First-principles data

ωB97X-D3(BJ) predicts that gaseous Au(C2H4)⁻ (singlet, in loosely held pieces, anion of: (ethylene)gold) has a shortest Au-C distance of 3.874 Å. PBE0-D3(BJ) predicts that gaseous AuMe(CNMe) (CNMe: methyl isocyanide) has a shortest Au-C distance (centre to ligand) of 1.957 Å, a longest Au-C distance (centre to ligand) of 2.041 Å, an intrinsic atomic orbital charge on the central Au of 0.39 e and a Bader charge on the central Au of 0.17 e. ωB97X-D3(BJ) predicts that gaseous AuMe(C2H4)⁺ (doublet, cation of: (ethylene)(methyl)gold) has a shortest Au-C distance (center to ligand) of 2.143 Å, a longest Au-C distance (center to ligand) of 2.269 Å and a C-Au-C2H4 angle of 178 degrees. ωB97X-D3(BJ) predicts that gaseous AuMe3⁻ (doublet, anion of: trimethylgold) has a shortest Au-C distance (center to ligand) of 2.116 Å, a longest Au-C distance (center to ligand) of 2.236 Å, a smallest C-Au-C angle of 92 degrees and a largest C-Au-C angle of 175 degrees.